Simulation summary

Formula	Symmetry	Functional	Remark	Formation energy [eV per atom]	experiment
orthorhombic WGeSi	Cmcm	LDA	doubtful: it includes the strain energy of another functional's geometry	-0.20	-
hexagonal HfS₂	P6₃mc	LDA	-	-1.71	-
rutile TiO2	P42/mnm	PBEsol	-	-3.14	formation enthalpy -944.75 kJ/mol (rutile, 298.15 K, oxygen combustion calorimetry)
scheelite-type PbMoO₄	-	PBEsol	-	-1.89	formation enthalpy -1051.9 kJ/mol (wulfenite, 298.15 K)
tetragonal ScPO₄	I4̄	MACE-MPA-0 (machine-learned potential)	-	-3.00	-
hexagonal GeO₂	-	LDA	doubtful: it includes the strain energy of another functional's geometry	-1.93	formation enthalpy -551 kJ/mol (hexagonal, 298 K)
LiSc	P4/nmm	MACE-MPA-0 (machine-learned potential)	-	0.07	-
monoclinic Sn₃S₂Se₄	Cm	r2SCAN+rVV10	doubtful: it includes the strain energy of another functional's geometry	-0.48	-